Calculated properties

rhombohedral Os$_3$IrAlSi$_3$ in R-3m by DFT (r2SCAN) → net magnetic moment μ 0.0 μB/atom
Y2Si2O7 in P21/m by DFT (r2SCAN) → self-trapping energy E$_{ST}$ for electrons 0.77 eV, electron polaron level below the CBM 3.43 eV, E$_{CBM}$ − E$_{level}$ for an electron self-trapped on yttrium 0.00 eV